We ran DFT (r2SCAN) on an In atom (neighbours O at 2.09, 2.13, 2.17 and 2.20 Å; nearest metal In at 3.14 Å; 2.19 Å from the defect) with the most spin in its sphere at an O vacancy (charge +1; the missing O was bonded to 2 In, 1 Ga and 1 Zn; nearest metals In at 2.1 Å, In at 2.2 Å, Ga at 2.4 Å, Zn at 2.5 Å and In at 3.2 Å) in amorphous form of InGaZnO4 (remark: a learned potential made the glass; this form is never the stable one in HSE06) and found that its net s spin on the atom (in its PAW sphere) is 0.081 electrons, its net p spin on the atom (in its PAW sphere) is 0.047 electrons and its net d spin on the atom (in its PAW sphere) is 0.009 electrons.